Computed values

SOGGA gives Al3P2Sb (space group No. 119) (+2% biaxial strain in the (001) plane) an energy relative to the unstrained cell of 5.611 meV/atom and a mean in-plane stress, positive in tension of 1.944 GPa. PET-OMAD-S+D3(BJ) (machine-learned potential) predicts that Ba2AlTaO6 (space group Fm-3m) (+1% uniaxial strain along [001]) has an energy relative to the unstrained cell of 0.755 meV/atom and a uniaxial stress, positive in tension of 1.932 GPa. DFT (PBEsol) predicts that In7P2As3Sb2 (space group No. 160) (-1.5% uniaxial strain along [1-100]) has an energy relative to the unstrained cell of 1.126 meV/atom and a uniaxial stress, positive in tension of -0.922 GPa. rVV10 predicts that arsenic triselenide (space group No. 12) (-1.5% uniaxial strain along [100]) has an energy relative to the unstrained cell of 0.743 meV/atom and a uniaxial stress, positive in tension of -0.661 GPa. DFT (PBEsol) gives MgZn2S2Se (space group No. 156) (+1% biaxial strain in the (0001) plane, other dimensions held) an energy relative to the unstrained cell of 1.866 meV/atom and a mean in-plane stress, positive in tension of 1.491 GPa. DFT (PBEsol) predicts that 4H-germanium (+3.6% biaxial strain in the (11-20) plane, other dimensions held) has an energy relative to the unstrained cell of 29.18 meV/atom and a mean in-plane stress, positive in tension of 5.230 GPa. DFT (PBEsol) predicts that KTlTeSe4 (space group No. 8) (+2.4% biaxial strain in the (001) plane, other dimensions held) has an energy relative to the unstrained cell of 5.324 meV/atom and a mean in-plane stress, positive in tension of 1.135 GPa. PET-OMAD-S (machine-learned potential) gives dreyerite (bismuth vanadate) (+2.25% biaxial strain in the (001) plane) an energy relative to the unstrained cell of 7.627 meV/atom and a mean in-plane stress, positive in tension of 3.585 GPa. DFT (PBEsol) gives tetragonal germanium dioxide (-0.8% uniaxial strain along [001]) an energy relative to the unstrained cell of 0.802 meV/atom and a uniaxial stress, positive in tension of -3.400 GPa. r2SCAN meta-GGA predicts that Li2TaNbO6 (space group No. 38) (+1% biaxial strain in the (001) plane, other dimensions held) has an energy relative to the unstrained cell of 1.837 meV/atom and a mean in-plane stress, positive in tension of 2.059 GPa. r2SCAN meta-GGA predicts that CaIrO3-type magnesium metagermanate (+0.5% biaxial strain in the (100) plane) has an energy relative to the unstrained cell of 0.664 meV/atom and a mean in-plane stress, positive in tension of 2.314 GPa. HSE06 hybrid DFT predicts that NaFeS3 (space group No. 148) (-2% biaxial strain in the (0001) plane) has an energy relative to the unstrained cell of 6.820 meV/atom and a mean in-plane stress, positive in tension of -2.950 GPa. r2SCAN meta-GGA gives Al3B2P3As2 (space group No. 160) (+1.5% biaxial strain in the (0001) plane, other dimensions held) an energy relative to the unstrained cell of 5.524 meV/atom and a mean in-plane stress, positive in tension of 3.204 GPa. PET-OMAD-S (machine-learned potential) predicts that V5Ru (space group No. 65) (+0.75% biaxial strain in the (100) plane) has an energy relative to the unstrained cell of 1.148 meV/atom and a mean in-plane stress, positive in tension of 1.881 GPa. rigid-ion Morse (force field) predicts that Ba3NiO4 (space group R-3c) (+1.2% uniaxial strain along [11-20]) has an energy relative to the unstrained cell of 0.715 meV/atom and a uniaxial stress, positive in tension of 1.000 GPa. PET-OMat-S (machine-learned potential) gives Sc3S2 (space group No. 166) (+2.25% shear strain between [11-20] and [0001]) an energy relative to the unstrained cell of 1.618 meV/atom and a shear stress of 1.149 GPa.